Calculated properties

formula	symmetry	theory	volume [Å³ per atom]
La₂Ni₄CuGe₃	P4̄m2	DFT-r2SCAN	17
Hf₆ON	R3̄	DFT-r2SCAN	17